Crystal; Symmetry; Case; Functional; Remark; Work function [eV]
(10-10) rhombohedral NiPtFe₂ surface; R-3m; 5.3-Å-thick slab; r²SCAN; -; 4.67
MgZnGa; P-6m2; (11-20) surface, 8.7 Å film; HSEsol; -; 4.30
PdCrO4; I41md; (110) surface, 6.7 Å film; LDA; -; 6.51
Ag₂LaCa₂Ge₂; -; (11-20)-oriented film, ~11 Å thick, indexed on the ordered crystal's axes, outermost Ag replaced by Au; mBEEF; -; 3.37
La3RhSe2; -; (001) film, about 9 Å thick (on the ordered crystal's own axes), with Te for the outermost Se; PBEsol; -; 3.61
(110) monoclinic Zn₂Mg₃Sr₄ surface; C2/m; 12.8-Å-thick slab; HSE06; -; 2.56
(10-10) trigonal In₂Pd₄Ti₃ surface; P-3m1; 7.7-Å-thick slab; r2SCAN+D3(BJ); -; 4.22
Sc4FeGa; C2/c; (110) surface, 12.5 Å film; r²SCAN; -; 3.44
CuZr₆As₂; -; (10-10)-oriented film, ca. 13 Å thick, in the ordered crystal's own setting; HSE06; -; 3.64
(010) monoclinic Bi₂In₂Ba₂P surface; C2/m; 4.3-Å-thick slab; HISS; -; 3.45
monoclinic rubidium hyperoxide (RbO₂); C2/c; (010) surface plane, 6.8-Å-thick slab; HSE06; -; 4.30
(001) monoclinic Pd₅Fe₂ surface; C2/c; 10.5-Å-thick slab; HISS; -; 4.55
Ga₂Mn₂Si; -; (0001)-oriented film, ~10 Å thick, indexed on the ordered crystal's axes, outermost Ga replaced by Pb; PBEsol; -; 4.02
(10-10) trigonal Ga₂ZnY₃ surface; P-3m1; 4.3-Å-thick slab; r²SCAN; -; 3.23
(100) monoclinic GaZnAg₃Mg surface; P2₁/m; 14.8-Å-thick slab; r2SCAN-L; -; 4.07
(11-20) hexagonal BiAgBa surface; P-6m2; 12.2-Å-thick slab; LDA; -; 3.54
(100) tetragonal Al₅Ni₂Nb surface; I4/mmm; 5.9-Å-thick slab; HSE06; -; 4.51
Nb2Sn3; Cmce; (001) surface, 7.1 Å film; PBEsol; -; 4.27
Mg5Sn2; Ibam; (010) surface, 14.1 Å film; HSE06; -; 3.71
(110) tetragonal Ag₂Au₃ surface; I4/mmm; 4.0-Å-thick slab; HSE06; doubtful; 4.91
(100) tetragonal YTe₂ surface; P4/nmm; 6.6-Å-thick slab; r2SCAN+SOC; -; 4.90
(110) tetragonal Al₂IrRu₃Ta₂ surface; P4mm; 8.7-Å-thick slab; HSE06; -; 4.70
(11-20) rhombohedral Y₄N₃ surface; R-3m; 5.2-Å-thick slab; r²SCAN; -; 2.70
(010) orthorhombic InNiMg surface; Pnma; 6.4-Å-thick slab; PBEsol; -; 3.98
(10-11) rhombohedral Ni₇Nb₆ surface; R-3m; 12.4-Å-thick slab; vdW-DF2; -; 4.47
Sc6Zn5Sn; -; (010) film, about 7 Å thick ({110} on the underlying cubic axes); PBEsol; -; 3.88
hexagonal manganese monoselenide (MnSe); P6₃/mmc; (11-20) surface plane, 9.4-Å-thick slab; LDA; not the ground state; 4.80
(100) tetragonal IrHfCa surface; P4/nmm; 4.5-Å-thick slab; r2SCAN+SOC; -; 2.61
(100) orthorhombic AuBa₂Se surface; Pmmn; 9.1-Å-thick slab; PBEsol; -; 2.49
(100) orthorhombic Al₄Ga₂Ba surface; Cmmm; 9.0-Å-thick slab; MGGAC; -; 3.66
LaCoGeN; P4/nmm; (100) surface, 9.6 Å film; r2SCAN+rVV10; -; 3.18
(110) tetragonal Ag₅Au surface; P4/mmm; 8.1-Å-thick slab; r2SCAN+D3(BJ)+SOC; -; 4.27